DFT results

crystal, symmetry, method, 300 K nanowire resistivity for a square cross section 8 nm on a side [uOhm cm]
CaSnAs, P4/nmm, DFT (PBEsol), 45.9
Ir3Y3SiP2, P-62m, DFT (PBEsol), 17.6
MgCoSi, P4/nmm, DFT (PBEsol), 25.2
Al2Mg, I4/mmm, DFT (PBEsol), 9.7
ZrLaN2, P63/mmc, DFT (PBEsol), 29.0
Mg2TiB6, P6/mmm, DFT (PBEsol), 20.0
AuTi2N MAX phase, -, DFT (PBEsol), 46.7
Pd2Tc3Li, P-6m2, DFT (PBEsol), 23.2
KCa2Cu2, P-6m2, DFT (PBEsol), 21.4
InCu3Pd4, Im-3m, DFT (PBEsol), 36.0
NiCuZn, P4mm, DFT (PBEsol), 14.4
Rh3Tc, P-3m1, DFT (PBEsol), 12.3
AlCo2Si3, P-4m2, DFT (PBEsol), 26.0
NaLiBi2, P4/mmm, DFT (PBEsol), 15.7
Pt2Ta, Immm, DFT (PBEsol), 12.0
TcW3Ti2, P4/mmm, DFT (PBEsol), 15.8